Calculated properties

[LAK on r2SCAN geometries] reduced-density amorphous InGaZnO₄ (ρ = 5.53 g cm⁻³), Zn atom (bonded to 5 O; 3.61 Å from the defect) at interstitial H (charge +1; as a hydroxyl; nearest metals Zn at 2.4 Å, In at 2.6 Å, In at 2.7 Å, Ga at 2.9 Å and In at 3.4 Å) (remark: such values missed their lab check; a learned potential made the glass; includes a lasting rearrangement of the glass): ⁶⁷Zn NMR quadrupolar coupling parameter C_Q = -5.9 MHz